Computed values

hexagonal zinc tin nitride (ZnSnN$_{2}$) (space group No. 187) | DFT (LDA) | near-Fermi-level density of states (DOS, window half-width ≈ 0.2 eV): 0.238 states/eV per atom
orthorhombic sodium strontium cadmium antimonide Na$_{2}$SrCdSb$_{2}$ (space group No. 26) | PET-MAD-S 1.6 (machine-learned potential) | Voigt–Reuss–Hill shear modulus: 15.59 GPa | Hill-averaged Young's modulus: 39.89 GPa | polycrystalline Poisson's ratio ν (Hill average): 0.279 | isotropic aggregate V$_{P}$: 3.323 km s⁻¹ | transverse wave speed c$_{T}$ in a polycrystalline solid: 1.839 km s⁻¹ | Debye temperature from elastic wave velocities: 197.7 K
monoclinic ordered Hf$_{0.25}$Zr$_{0.25}$Ti$_{0.5}$Si$_{2}$ (space group No. 8), pressurized to 8 GPa | DFT-r2SCAN | volume: 14.5 Å³/atom
ZrTe2 (space group P-3m1), at 2 GPa | DFT (LDA) | volume: 26.5 Å³/atom
hexagonal In$_{3}$NTe$_{3}$ (space group No. 189) | PET-OMat-S (machine-learned potential) | lowest zone-center optical phonon frequency (negative if imaginary): -84.01 cm-1
tetragonal strontium tungstate (SrWO$_{4}$) (space group No. 141) | DFT-r2SCAN | theoretical electronic band gap: 5.06 eV
Na2LiS3 (space group Amm2) | DFT-PBEsol | volume: 20.1 Å³/atom
cubic Y$_{3}$ScCu$_{4}$ intermetallic (space group No. 229), (001) biaxial strain, ε = -3% | DFT-PBEsol | near-Fermi-level density of states (DOS, window half-width ≈ 0.2 eV): 0.636 states/eV per atom
rhombohedral RhCo intermetallic (space group No. 166), uniaxial [1-100] strain of +1% | DFT-PBEsol | average strain perpendicular to the loading direction: -0.255 %
trigonal TaSi$_{3}$C$_{2}$Ge$_{2}$ (space group No. 156) | rVV10 | near-Fermi-level density of states (DOS, window half-width ≈ 0.2 eV): 0.366 states/eV per atom
tetragonal ordered Ga$_{0.5}$Al$_{0.5}$Sb (space group No. 115) | DFT-PBEsol | lowest zone-center optical phonon frequency (negative if imaginary): 52.25 cm-1
orthorhombic ordered PbZr$_{0.5}$Ti$_{0.5}$O$_{3}$ (space group No. 25) | HSE03 | theoretical electronic band gap: 3.24 eV
tetragonal ordered Hf$_{0.25}$Zr$_{0.5}$Ti$_{0.25}$O$_{2}$ (space group No. 82) | WC | theoretical min. direct gap: 3.469 eV
Al4P2BiSb (space group Pmm2), +1.2% uniaxial strain along [010] | DFT-PBEsol (remark: without LO-TO splitting) | highest Γ-point phonon frequency: 376 cm-1
cubic tantalum monoboride (TaB) (space group No. 225), constrained to the TaC lattice | DFT-PBE | theoretical electronic band gap: 0.00 eV; vs measured: unstrained TaB (Cmcm): band gap 0 eV (a metal, no gap)
trigonal GeBi$_{2}$Sb$_{2}$Te$_{7}$ (space group No. 156) | DFT (LDA) (remark: doubtful: the gap is so narrow that the bands may be inverted) | electron effective mass m*: 0.11 m₀